Computed values

With r2SCAN with HSE06 band edges, we obtain for terbium substituting for strontium in matlockite-type SrClF (in the growth that favours it most) (remark: further charges may be stable) a defect formation energy of the +1 charge state for EF at the valence band edge of -5.15 eV and a defect formation energy of the -1 charge state for EF at the valence band edge of 9.22 eV.
With r2SCAN meta-GGA, we obtain for a defect pair of the oxygen vacancy and the silicon vacancy in sinoite (Si2N2O) (remark: v_Si can rearrange into a lower defect) a pairing energy for (V_O–V_Si)^{×} from V_O^{×} + V_Si^{×} (positive means attraction) of 3.47 eV and a pairing energy for (V_O–V_Si)′ from V_O^{×} + V_Si′ (positive means attraction) of 3.84 eV.
Calculations on SnB2S4(010) surface [P21/c] (S-terminated, with B beneath) with r2SCAN meta-GGA yield a surface energy of 0.11 J/m².
With HSE06 hybrid DFT, we obtain for TiGe2O6(100) surface [C2/c] (terminated by 2 O, with Ge beneath, from the bulk band edges) a conduction band minimum below the vacuum level of 4.10 eV.
Calculations on the (001) surface of Ga7AlO12 [P-1] (ending in O over 2 Ga, O and 2 O, from the bulk band edges) with HSE06 hybrid DFT yield an ionization potential (IP) of 8.17 eV.
Calculations on Ca2PtO4(100) surface [Pbam] (O-terminated, with O and Ca beneath) with r2SCAN meta-GGA yield a surface energy of 2.03 J/m².
Calculations on the (110) surface of Ba3AsN [C2/m] (ending in BaAs over 2 Ba) with r2SCAN+rVV10 yield a surface energy of 0.53 J/m².
Calculations on the selenium vacancy in BaSrZn2O2Se2 [P3m1] (site 1a at 0 0 0.7, in the growth that favours it most) with r2SCAN with HSE06 band edges yield a defect formation energy of the +2 charge state for EF at the valence band edge of -1.74 eV, a defect formation energy of the +1 charge state for EF at the valence band edge of 0.28 eV, a defect formation energy of the 0 charge state for EF at the valence band edge of 1.85 eV, a defect formation energy of the -1 charge state for EF at the valence band edge of 4.83 eV and a defect formation energy of the -2 charge state for EF at the valence band edge of 8.05 eV.
With r2SCAN meta-GGA, we obtain for a random substitutional alloy of La0.5Y0.5OF [P4/nmm] a volume of 14.8 Å3/atom.
With r2SCAN+rVV10, we obtain for the (11-2) surface of Ag2CdSnSe3S [Cm] (ending in Ag over S, from the bulk band edges) an ionization potential (IP) of 5.60 eV.
With r2SCAN meta-GGA, we obtain for the (100) surface of CaHfPt2 [P4/mmm] (ending in half a plane of Pt over CaHf) an isotropic surface stress f (tensile positive) of 0.8 N/m.
With r2SCAN+U, we obtain for the (0001) surface of MnWO3 [R-3] (ending in Mn over 3 O, from the bulk band edges) a conduction band minimum below the vacuum level of 2.34 eV.
With r2SCAN with HSE06 band edges, we obtain for a nitrogen-on-aluminum antisite in Ca3AlN3 [P21/c] a no. of unpaired e⁻ (charge +2) of 0.00, a no. of unpaired e⁻ (charge 0) of 0.00, a no. of unpaired e⁻ (charge -1) of 1, a no. of unpaired e⁻ (charge -2) of 2, a no. of unpaired e⁻ (charge -3) of 1 and a no. of unpaired e⁻ (charge -4) of 0.00.
Calculations on the oxygen vacancy in ordered Mg0.25Cd0.75O [Pmmm] (site 1e at 0 0.5 0, in the growth that favours it most) with r2SCAN with HSE06 band edges (remark: further charges may be stable) yield a defect formation energy E^f for a mid-gap Fermi level of -1.05 eV.
With r2SCAN meta-GGA, we obtain for LaAgIn2(010) surface [Cmcm] (La-terminated, with 2 In beneath) an isotropic surface stress f (tensile positive) of 0.7 N/m.
Calculations on interstitial H in chalcopyrite ZnSiAs2 [I-42d] with HSE06 hybrid DFT yield a trap level Et − Ev (-/+) of 0.87 eV and a trap depth Ec − Et (-/+) of 0.90 eV.
Calculations on CaIn2As2(10-11) surface [R-3m] (In-terminated, with As beneath, from the bulk band edges) with HSE06 hybrid DFT yield an ionization potential (IP) of 3.64 eV.
With r2SCAN meta-GGA, we obtain for SrCu2O4 [I41/a] a minimum Cu–O interatomic distance of 1.83 Å and a minimum Sr–O interatomic distance of 2.54 Å.
With r2SCAN meta-GGA, we obtain for silicon dissolved at low concentration in Hf3Al3N [Fd-3m] (remark: it replaces Al) a dissolution enthalpy under solute-saturated conditions of 0.98 eV and a volume difference relative to the pure host of -3.2 Å³ per solute atom.
With r2SCAN meta-GGA, we obtain for the (101) surface of Ta2W [I4/mmm] (ending in Ta over W) an isotropic surface stress f (tensile positive) of 3.3 N/m.
Calculations on KBiP2S7(110) surface [P21/c] (S-terminated, with S beneath) with r2SCAN+rVV10 yield a change in distance of the outermost S atoms from the slab midplane on relaxation of -0.03 Å.
Calculations on oxygen substituting for arsenic in RhSbAs [P21/c] with HSE06 hybrid DFT (remark: further charges may be stable) yield a trap level Et − Ev (-/+) of 0.26 eV and a trap depth Ec − Et (-/+) of 0.33 eV.
With r2SCAN meta-GGA, we obtain for a random alloy of Zr5Ge1.5Ga1.5 [P63/mcm] a mixing energy per atom (ΔE_mix) of -16.6 meV atom⁻¹, an interaction parameter of mixing Ω_mix of -0.177 eV per shared site, a net magnetic spin moment μ_spin of 0.00 Bohr magnetons per atom, a ρ_calc of 6.91 g/cm3 and a volume in excess of the Vegard's law prediction of -0.2 %.
Calculations on a cesium-on-thulium antisite in CsTmZnSe3 [Cmcm] with r2SCAN+rVV10 with HSE06 band edges (remark: further charges may be stable) yield an emission bandwidth at room temperature for electron capture by a center of charge -1 of 0.43 eV.